First-principles data

| formula | space group | functional | volume [Å³ per atom] |
|---|---|---|---|
| Sc2Rh3In | No. 164 | DFT (r2SCAN) | 16.4 |
| BeZnGe2Sb4 | No. 121 | hybrid DFT (HSE06) | 26.8 |